Calculated properties

| crystal | symmetry | method | modulus of rigidity (G) [GPa] | E [GPa] |
|---|---|---|---|---|
| La₁₆MgNi₇Ir₈O₄₈ | P1̄ | r²SCAN+U | 56 | 151 |